DFT results

| formula | symmetry | case | theory | result |
|---|---|---|---|---|
| HgZnSSe | P2/m | on the lattice of CdZnSSe | PBEsol | density of states within about 0.2 eV of the Fermi level 0.286 states/eV per atom |
| C10H10Fe | P21/c | - | evGW0@r2SCAN | calculated band gap 5.26 eV |